* TlTaO3 in P-31c: r2SCAN+rVV10 electron DOS effective mass 0.80 m_e, conduction-band effective DOS at 300 K 1.8e+19 cm⁻³, CB1–CB2 separation 0.43 eV, effective mass (holes) 0.64 m_e, valence band DOS mass 0.67 m_e, effective valence band density of states (300 K) 1.4e+19 cm⁻³
* yttrium rhodium gallium germanide (Y₃RhGa₃Ge₂) in P6̄2m, no. 189: DFT (r2SCAN) Y 4d partial density of states at the Fermi level per eV per Y atom 0.40, Rh 4d partial density of states at the Fermi level per eV per Rh atom 0.26, Ga 4s partial density of states at the Fermi level per eV per Ga atom 0.028, Ga 4p partial density of states at the Fermi level per eV per Ga atom 0.15, Ge 4s partial density of states at the Fermi level per eV per Ge atom 0.023, Ge 4p partial density of states at the Fermi level per eV per Ge atom 0.080
* L10 PdZn: DFT (r2SCAN) avg. Bader vol. (Pd) 16.6 Å^3, avg. Bader vol. (Zn) 11.2 Å^3
* La-Ag-Zn compound La₂AgZn₃ in Fmmm, no. 69: DFT (r2SCAN) optical dielectric constant (real part, 633 nm) -11, ε″(633 nm) 15
* Li₂PbGeS₄ in I4̄2m, no. 121: DFT (r2SCAN) computed dE_g^dir/d ln V -1.10 eV, bulk modulus of elasticity 45.2 GPa
* calcium copper fluoride (CaCuF₄) in Pnc2, no. 30: hybrid DFT (HSE06) computed Eg^dir 3.98 eV
* manganese tantalum oxide (MnTaO₄) in P1̄, no. 2: r2SCAN+U magnitude of CQ(Ta) 1434 MHz, highest NQR transition frequency for Ta 300 MHz
* strontium platinum gallium silicide (Sr₂Pt₄GaSi₃) in P4̄m2, no. 115: DFT (r2SCAN) bare Drude plasma energy 4.58 eV, minimum unscreened ħω_p over polarizations 3.07 eV, lowest-energy plasmon 15.38 eV, plasmonic figure of merit −ε′/ε″ at 633 nm 0.60, fraction of incident sunlight absorbed by an opaque specimen 35 %, T_vis of a 10 nm film 35 %
* rubidium iron palladium fluoride (RbFePdF₆) in P312, no. 149: r2SCAN+U electron DOS effective mass 15 m_e, conduction-band effective DOS at 300 K 1.5e+21 cm⁻³, splitting between the lowest CB and the next like-spin CB 0.04 eV, absolute energy difference between the majority- and minority-spin conduction band edges 0.29 eV, effective mass (holes) 16 m_e, valence band DOS mass 12 m_e
* Sr-Y-Pd compound SrYPd₁₀ in Pmmm, no. 47: DFT (r2SCAN) reflectivity for light of wavelength 450 nm 54 %, reflectivity for light of wavelength 550 nm 61 %, reflectivity for light of wavelength 633 nm 63 %, reflectivity for light of wavelength 650 nm 63 %
* Y-Ni-Al compound Y₃NiAl₅ in P6̄2m, no. 189: DFT (r2SCAN) Y 4d orbital occupancy per atom 2.2, band center ε_4d − EF of occupied Y states -1.98 eV, Ni 3d orbital occupancy per atom 8.9, band center ε_3d − EF of occupied Ni states -1.98 eV, Al 3p orbital occupancy per atom 2.3, band center ε_3p − EF of occupied Al states -2.60 eV
* Ti-Rh-Bi compound Ti₆RhBi₂ in P6̄2m, no. 189: DFT (r2SCAN) logarithmic volume derivative of the magnetic moment 5.28, bulk modulus of elasticity 105 GPa
* Sc-Cu-Au-Al compound ScCuAuAl in F4̄3m, no. 216: DFT (r2SCAN) density of states at the Fermi level with spin-orbit coupling 0.40 per eV per atom
* C₁₂H₁₆K₂N₁₂O₁₆Zn in C2/m, no. 12: r2SCAN+rVV10 avg. Bader vol. (K) 19.6 Å^3, avg. Bader vol. (Zn) 9.2 Å^3, avg. Bader vol. (C) 3.8 Å^3, avg. Bader vol. (O) 16.7 Å^3, avg. Bader vol. (N) 12.5 Å^3, avg. Bader vol. (H) 1.9 Å^3
* Hf3NiRh2InAl2 in Amm2: DFT (r2SCAN) average volume per atom 16.9 Å^3/atom
* YAgTeSe in P2₁, no. 4: r2SCAN+rVV10 elastic constant C46 -0.2 GPa
* Ba-Rh-Sn compound BaRhSn₅ in P4/mmm, no. 123: DFT (r2SCAN) bare Drude plasma energy 3.54 eV, minimum unscreened ħω_p over polarizations 3.21 eV, lowest-energy plasmon 12.73 eV, plasmonic figure of merit −ε′/ε″ at 633 nm 0.17, fraction of incident sunlight absorbed by an opaque specimen 35 %, T_vis of a 10 nm film 17 %
* RbRe3Br10 in C2/m: r2SCAN+rVV10 shifted to the HSE06 gap n at 589 nm along the indicatrix axis 26° from the crystallographic c axis 2.44, nb(589 nm) 2.86, RI at 589 nm (vibration direction 28° from a) 2.87
* manganese zirconium sulfide (MnZr₃S₆) in Cmc2₁, no. 36: hybrid DFT (HSE06) computed bandgap 0.00 eV
* lithium silver ruthenium fluoride (LiAg₂RuF₈) in P2/m, no. 10: DFT (r2SCAN) Ag magnetic moment 0.19 μ_B, Ru magnetic moment 1.39 μ_B
* Zr-Rh-Pt compound Zr₄RhPt in I422, no. 97: DFT (r2SCAN) bare Drude plasma energy 2.99 eV, lowest-energy plasmon 15.48 eV, plasmonic figure of merit −ε′/ε″ at 633 nm 0.14, fraction of incident sunlight absorbed by an opaque specimen 38 %, T_vis of a 10 nm film 21 %, width of the hyperbolic frequency range 0.00 eV
* YNi2GaSi in P4/nmm: DFT (r2SCAN) ρλ along the worst axis 19.5 ×10⁻¹⁶ Ω m²
* Y-Ni-Al compound YNi₂Al₅ in Immm, no. 71: DFT (r2SCAN) plasma frequency 5.08 eV, rms band velocity at the Fermi level 7.51 ×10⁵ m/s, λ × ρ0 14.9 ×10⁻¹⁶ Ω m², minimum unscreened plasma frequency 4.91 eV, ħω_p (max) 5.25 eV, electrical resistivity times electron mean free path (ρ·λ) for transport along the best axis 14.0 ×10⁻¹⁶ Ω m²
* Sc-Ag compound ScAg₃ in Pmmn, no. 59: DFT (r2SCAN) bare Drude plasma energy 4.56 eV, minimum unscreened ħω_p over polarizations 3.70 eV, lowest-energy plasmon 9.65 eV, plasmonic figure of merit −ε′/ε″ at 633 nm 0.33, fraction of incident sunlight absorbed by an opaque specimen 40 %, T_vis of a 10 nm film 36 %
* HgSnGeO5 in C2/c: DFT (r2SCAN) ΔEf -1.47 eV/atom
* titanium ruthenium osmium silicide (TiRuOsSi) in F4̄3m, no. 216: DFT (r2SCAN) average volume per atom 13.4 Å^3/atom
* palladium rhodium telluride (PdRh₅Te₈) in F4̄3m, no. 216: DFT (r2SCAN) ε2 at 0.5 eV excluding the intraband (Drude) term 68, ε2 at 0.75 eV excluding the intraband (Drude) term 33, ε2 at 1 eV excluding the intraband (Drude) term 17, ε2 at 1.25 eV excluding the intraband (Drude) term 16, ε2 at 1.5 eV excluding the intraband (Drude) term 18, ε2 at 2 eV excluding the intraband (Drude) term 17
* Ti8MoAl2 in C2/m: DFT (r2SCAN) shortest Ti–Mo bond length 2.69 Å, shortest Ti–Ti bond length 2.71 Å, shortest Ti–Al bond length 2.76 Å
* Ca5MnBr12 in C2/m: r2SCAN+U+rVV10 Js 0.10 T
* Mg-Rh-Pd compound Mg₈RhPd₂ in Immm, no. 71: DFT (r2SCAN) shortest Mg–Pd bond length 2.75 Å, shortest Mg–Rh bond length 2.78 Å
* BaPt4Au8 in I4/mmm: DFT (r2SCAN) Ba 5d partial density of states at the Fermi level per eV per Ba atom 0.19, Pt 5d partial density of states at the Fermi level per eV per Pt atom 0.62, Au 5d partial density of states at the Fermi level per eV per Au atom 0.15
* Ti-V-Cr compound TiVCr in Imma, no. 74: DFT (r2SCAN) bulk modulus 182 GPa